formula, space group, theory, remark, formation energy from the elements [eV atom⁻¹]
La₄Ni₃PtSn₂, "Cm, no. 8", vdW-DF-cx, doubtful: it includes the strain energy of another functional's geometry, -0.64
Ti2VMo2, R-3m, PBEsol, -, -0.08
Fe2Pt3Ni4, C2/m, PET-OMat-S (machine-learned potential), -, -0.15
Sc₄CSe₃, "Cmmm, no. 65", BLYP, -, -1.44